According to HSE06, a (010) slab of Be2CdSe3 [Fdd2, no. 43] (17.4 Å thin film) has a theoretical band-gap energy of 3.3 eV.
According to HSE06, ScPd7As2 [I4/mmm, no. 139] has a theoretical band-gap energy of 0.0 eV.
According to LDA, a (010) slab of MgHgS2 [Cm, no. 8] (9.4 Å thin film) (remark: doubtful: the cell's symmetry or starting geometry may have kept it from a lower structure) has a theoretical band-gap energy of 1.4 eV.
According to HISS, a (001) slab of Ti5MnIr6 [P2/m, no. 10] (19.8 Å thin film) (remark: not the ground state) has a theoretical band-gap energy of 0.0 eV.
According to HSE06, La3MnGaS7 [P63, no. 173] (remark: not the ground state) has a theoretical band-gap energy of 2.7 eV.
At the sX-LDA level, Pt4BiSb3As4 [R3, no. 146] shows a theoretical band-gap energy of 0.0 eV.
According to HSE06, Ir3CuZn4 [I4/mmm, no. 139] has a theoretical band-gap energy of 0.0 eV.
According to HSE06, ScNi2Ge2 [I4/mmm, no. 139] has a theoretical band-gap energy of 0.0 eV.